OH-terminated α-cristobalite SiO2(101), 4.9 single SiOH/nm², reaction O-VO(OiPr)2* + H2O → O-VO(OH)(OiPr)* + iPrOH (co-reactant's ligand exchange; following O-H* + VO(OiPr)3 → O-VO(OiPr)2* + iPrOH; the grafted V is bonded to one O of the surface), 1.63 nm² surface cell | r²SCAN+rVV10 (remark: the reference surface relaxed to a lower form) | Bader charge of reacting V (TS): 2.28 e